Simulation summary

SevenNet-0 (machine-learned potential) run on AlIn6Sb7 in R3m, +1.5% uniaxial strain along [1-100], other dimensions held finished: ΔE vs. the undeformed cell = 1.445 meV/atom, axial stress under uniaxial loading (tensile positive) = 0.861 GPa
PET-OMAD-S (machine-learned potential) run on Ti4Mg2CN in P-3m1, -1% uniaxial strain along [0001] finished: ΔE vs. the undeformed cell = 0.662 meV/atom, axial stress under uniaxial loading (tensile positive) = -1.478 GPa
SG4 run on Mg6Si2NF in Fm-3m, +1.6% biaxial strain in the (111) plane finished: ΔE vs. the undeformed cell = 3.530 meV/atom, ⟨σ_∥⟩ (tension positive) = 2.325 GPa
PET-MAD-S 1.6 (machine-learned potential) run on Ag5Pd4 in C2/m, -0.75% biaxial strain in the (001) plane finished: ΔE vs. the undeformed cell = 0.974 meV/atom, ⟨σ_∥⟩ (tension positive) = -1.295 GPa
vdW-DF run on In2Ti2O7 in C2/m, +2% biaxial strain in the (001) plane, other dimensions held finished: ΔE vs. the undeformed cell = 9.519 meV/atom, ⟨σ_∥⟩ (tension positive) = 4.973 GPa
bond-order (force field) run on Cd4Te3Se in P-43m, +0.8% biaxial strain in the (001) plane finished: ΔE vs. the undeformed cell = 0.693 meV/atom, ⟨σ_∥⟩ (tension positive) = 0.431 GPa
GGA-PBEsol run on NiCoFe2 in P4/mmm, -3% biaxial strain in the (110) plane (remark: doubtful) finished: ΔE vs. the undeformed cell = 28.58 meV/atom
r2SCAN+D3(BJ) run on V2Se3 in C2/m, +1.6% uniaxial strain along [010] finished: ΔE vs. the undeformed cell = 2.641 meV/atom, axial stress under uniaxial loading (tensile positive) = 2.722 GPa